Computed values

r2SCAN run on (110)-oriented Sr3Ca2Ge2N6 surface (No. 15) finished: surface energy γ = 0.96 J/m^2
r2SCAN run on (120)-oriented ordered Ge0.25Si0.75C surface (No. 26) finished: surface energy γ = 2.44 J/m^2
r2SCAN run on (010)-oriented orthorhombic ruthenium ditelluride surface finished: surface energy γ = 1.03 J/m^2
r²SCAN+rVV10 run on (111)-oriented Cs2TiTe3 surface (No. 63) finished: surface energy γ = 0.24 J/m^2
r2SCAN run on (021)-oriented LiZn5Sn5VN12 surface (No. 7) (remark: may be polar) finished: surface energy γ = 1.55 J/m^2
r²SCAN+U run on (301)-oriented K3CuO3 surface (No. 136) (remark: perhaps lowered by a distortion) finished: surface energy γ = 0.53 J/m^2
r²SCAN+rVV10 run on (100)-oriented InSnGeAs surface (No. 31) finished: surface energy γ = 0.82 J/m^2
r2SCAN run on (0001)-oriented LaSiI surface (No. 164) finished: surface energy γ = 0.02 J/m^2
r2SCAN run on (112)-oriented LiMg4InSi surface (No. 123) finished: surface energy γ = 0.66 J/m^2
r²SCAN+rVV10 run on Rb2Na2Sn2Sb2BrCl (P-3m1), (0001) surface (remark: may be polar) finished: surface energy γ = 0.48 J/m^2
r2SCAN run on (100)-oriented Pd5Si3 surface (No. 38) finished: surface energy γ = 1.40 J/m^2
r²SCAN+rVV10 run on (01-12)-oriented Sb2Te surface (No. 164) finished: surface energy γ = 0.35 J/m^2
r²SCAN+rVV10 run on (101)-oriented α-krypton(II) fluoride surface finished: surface energy γ = 0.16 J/m^2
r2SCAN run on (10-14)-oriented BaMgNi2O6 surface (No. 148), spin-unpolarized finished: surface energy γ = 1.27 J/m^2
r2SCAN run on (10-1)-oriented Gd2Mn2Ni5Cu3 surface (No. 10) finished: surface energy γ = 1.72 J/m^2
r²SCAN+rVV10 run on (112)-oriented Ba4PtBi2 surface (No. 122) finished: surface energy γ = 0.54 J/m^2
r²SCAN+U run on (001)-oriented AgNiVO4 surface (No. 62) finished: surface energy γ = 0.81 J/m^2
r2SCAN run on (10-10)-oriented Y2Sc4O9 surface (No. 185) finished: surface energy γ = 1.29 J/m^2
r2SCAN run on (111)-oriented MgCd2ZnSb4 surface (No. 7) finished: surface energy γ = 0.45 J/m^2
r2SCAN run on (221)-oriented PdCu3Al8 surface (No. 221) finished: surface energy γ = 1.48 J/m^2
r2SCAN run on (100)-oriented Tl2ZnSiTe4 surface (No. 121) finished: surface energy γ = 0.19 J/m^2
r2SCAN run on MgZnB24C4 (Imm2), (010) surface (remark: may be polar) finished: surface energy γ = 2.21 J/m^2
r²SCAN+rVV10 run on Pd3P4S2 (P21/c), (100) surface finished: surface energy γ = 0.25 J/m^2
r2SCAN run on Ir3Ga3Ge4 (Im-3m), (111) surface finished: surface energy γ = 1.18 J/m^2